DFT results

Fe12CN2 [P312], (10-10) surface plane
functional: DFT-r2SCAN
surface energy: 2.01 J/m2

Ba4Ti4Ge5O22 [C2/m], (001) surface plane
functional: DFT-r2SCAN
surface energy: 1.07 J/m2